First-principles data

r²SCAN+D3(BJ) run on rhombohedral Pt2TiSe3S3 [R3, No. 146], 1 + 1 superlattice finished: volume per atom = 21 Å3/atom
DFT (PBEsol) run on TiSe2 [Fd-3m] finished: optical reflectance for 589 nm light = 32.86 %, refractive index n (λ = 589 nm) = 2.124, extinction coefficient at 589 nm = 1.702, refractive index n (λ = 193 nm) = 0.934, extinction coefficient at 193 nm = 1.298; vs lab value: TiSe2 (P-3m1): refractive index 5.92